{"formula": "amorphous HfO₂ bearing 6.7 OH groups per square nanometer", "case": "F atom (bonded to Hf of the surface; accepting an H bond from O) of reacted HF (split into F (on Hf) and H (on O)), θ = 0.84 nm⁻²", "xc": "r2SCAN on r2SCAN+rVV10 geometries", "remark": "one small patch, and a learned potential made the glass; other products may be lower", "initial-state Bader charge of F (no core hole) [e]": -0.76, "Bader charge on F in the core-hole state, including the charge of the hole [e]": 0.00, "adsorbate Bader electron gain in the core-hole state (overstates charge transfer)": 0.23}
{"formula": "excess fluorine atom in a-WN", "case": "in one cell, at the highest saddle of the easiest endless path, with nearby atoms W 1.99, W 2.13, W 2.14, N 2.26, N 2.27 Å away", "xc": "r2SCAN", "remark": "a learned potential made the glass", "F net atomic charge (Bader partitioning) [e]": -0.75, "approx. partial volume V_F [Å3]": 12.0, "maximum host-atom displacement (N atom) [Å]": 1.57}
{"formula": "Ru(0001), with a quarter layer of O in hcp hollows (2×2)", "case": "F atom (in a molecule with no bond to the surface; bonded to Cl; F-Cl 1.70 Å) of intact adsorbed ClF3, coverage 0.99 per nm²", "xc": "r2SCAN on r2SCAN+rVV10 geometries", "remark": "partly dissociated, with a bond stretched by over 18%; at best metastable, as a reacted form is lower; a charge-transfer final state, so the main line may lie higher", "Bader charge on F in the core-hole state, including the charge of the hole [e]": 0.03, "adsorbate Bader electron gain in the core-hole state (overstates charge transfer)": 1.00}
{"formula": "gallium mononitride", "case": "(V(Ga)–Fᵢ) defect complex, charge -2, atom: F with 1 N at 1.47 Å, part of the defect", "xc": "r2SCAN", "ground-state partial charge on fluorine from Bader analysis [e]": -0.40}